Simulation summary

- GaAl₃PAs₃ [Pm], neutral arsenic monovacancy (V_As) (next to 3 Al and 1 Ga), 32-atom cell: DFT-HSE06 net spin magnetic moment per cell 1 Bohr magnetons, max. atomic spin moment ms 0.118 Bohr magnetons
- M'-type DyTaO₄: DFT-PBEsol (remark: not the ground state) max. atomic spin moment ms 4.853 Bohr magnetons
- Pb2SeSO6 [Pm]: WC reciprocal of the direction-averaged inverse hole effective mass 1.721 m_0
- (010) Al₂InGaTe₃Se surface [Immm], 11.7 Å film: DFT (LDA) (remark: doubtful: it includes the strain energy of another functional's geometry) surface energy per unit area 0.39 J/m²
- RbLuSe₂ [R-3m], substitutional barium impurity at the rubidium site (Ba_Rb), 1 in 7: DFT-PBE cell length a 4.168 angstrom, c 23.53 angstrom, avg. dopant–NN distance (6 neighbors) 3.346 angstrom, change in average atomic volume -1.557 %
- K₃NaAu₈ [P3m1]: PBE+D3 (remark: doubtful: it includes the strain energy of another functional's geometry) E_form -0.15 eV per atom
- HP3-SiS₂, neutral silicon monovacancy (V_Si), 24-atom cell: DFT-PBE average outward movement of the atoms coordinating the defect site -0.530 angstrom, greatest distance moved by any host atom 0.856 angstrom
- Li₈S₃O [Pm-3m], substitutional phosphorus impurity at the oxygen site (P_O), 1 in 4: DFT-PBE cell length a 5.530 angstrom, avg. dopant–NN distance (8 neighbors) 2.506 angstrom, change in average atomic volume 4.222 %
- L12 YAl₃ [Pm-3m]: DFT-r2SCAN calculated Eg 0.00 eV
- (0001) trigonal Te surface, 10.0 Å film: PBEsol+D3(BJ) WF 4.37 eV [measured: Te (hexagonal, P3121): work function 4.95 eV]
- (010) Pt₃NiSi₄ surface [P2₁/m], 5.3 Å film: r2SCAN+rVV10 (remark: doubtful: it includes the strain energy of another functional's geometry) surface energy per unit area 1.89 J/m²
- PdSe₂ [Pbca], neutral selenium on the palladium site (Se_Pd), 24-atom cell: r2SCAN+rVV10 average outward movement of the atoms coordinating the defect site 0.142 angstrom, greatest distance moved by any host atom 0.144 angstrom